Computed values

When a surface Cu atom (bonded to 9 Cu, and to Sb of the adsorbate; level with the adsorbate-free surface's top heavy atom; one of 2 alike) beside intact adsorbed Sb(NMe2)3 on Cu(111) (clean surface) (coverage 1.14 per nm²) is calculated with r2SCAN on r2SCAN+rVV10 geometries, the Q_Bader of Cu (ground state) is -0.04 e, the Cu Bader charge (core-hole state, incl. hole charge) is 0.46 e and the initial-state ΔBE(Cu 2p3/2) range across like atoms (max − min) is 0.29 eV.